DFT results

| Formula | Symmetry | Case | experimental value | Theory | Remark | Conduction-band effective mass [m₀] |
|---|---|---|---|---|---|---|
| tetragonal PbTiO3 | P4mm | - | - | GLLB-SC | doubtful | 1.05 |
| wurtzite AlN | - | +1% strain applied along the [0001] axis | - | DFT-PBEsol | - | 0.30 |
| anatase TiO2 | I4_1/amd, No. 141 | (110) plane strained biaxially by -3% | unstrained TiO2 (anatase, I41/amd): electron mass = 1 m_e (single crystal) | r2SCAN+rVV10 | - | 0.58 |
| monoclinic Bi2TaSbO8 | Cm, No. 8 | (010) plane strained biaxially by -0.75% | - | DFT-PBE | - | 0.99 |
| tetragonal B12PbSn | P4/mmm, No. 123 | pressure: 3 GPa | - | DFT-PBE | doubtful | 0.27 |
| trigonal ordered Hf0.8Zr0.2Se2 | P-3m1, No. 164 | (0001) plane strained biaxially by +2.4% | - | optB88-vdW | - | 0.56 |
| orthorhombic scandium tantalum oxide ScTaO4 | Pnc2, No. 30 | - | - | DFT-PBEsol | - | 1.38 |
| tetragonal lead molybdenum tungsten oxide Pb2MoWO8 | I-4, No. 82 | -1% strain applied along the [110] axis | - | DFT-PBE | doubtful | 1.25 |
| monoclinic ordered Ga0.75Al0.25As | Pm, No. 6 | - | - | DFT-PBE | - | 0.04 |
| ordered W0.5Mo0.5Se2 | - | atomically thin sheet, in-plane εxx = εyy = +0.5% | - | GFN1-xTB (tight binding) | - | 0.56 |
| YScInN3 | P3m1 | +1.5% shear strain between [11-20] and [1-100] | - | DFT-r2SCAN | doubtful | 0.48 |
| Sc2PbS4 | Pnma | +2.4% biaxial strain in the (001) plane | - | DFT-PBEsol | - | 0.64 |
| hexagonal AlB5N6 | P-62m, No. 189 | -1.5% strain applied along the [1-100] axis | - | rev-vdW-DF2 | doubtful | 1.01 |
| InGaO3 | C2/m | at 8 GPa | - | mBJ | - | 0.31 |
| tetragonal LiInO2 | - | - | - | DFT (LDA) | - | 0.29 |
| spinel MgGa2O4 | Fd-3m | -1% biaxial strain in the (001) plane | - | DFT-PBE | - | 0.27 |
| tetragonal Li2CdSiTe4 | I-4, No. 82 | shear strain of +4.5% between the [100] and [001] directions | - | DFT-PBE | doubtful | 0.61 |
| argutite (GeO2) | - | pressure: 3 GPa | - | PBE+SOC | - | 0.24 |
| antifluorite Li2O | - | - | - | PBE+D3 | - | 0.52 |
| monoclinic Sn3Si2GeO12 | P2, No. 3 | pressure: 2.5 GPa | - | DFT-PBE | - | 0.40 |
| NaLiTaNbO6 | R3 | - | - | DFT-r2SCAN | - | 1.39 |
| hexagonal CO2 | P6_222, No. 180 | pressure: 3 GPa | - | DFT-PBEsol | - | 1.15 |
| orthorhombic PbMg2SeTe2 | Imm2, No. 44 | +1% strain applied along the [010] axis | - | BLYP+D3 | doubtful | 0.35 |
| Sr2ZrSnO6 | I4/m | - | - | DFT-PBEsol | - | 0.51 |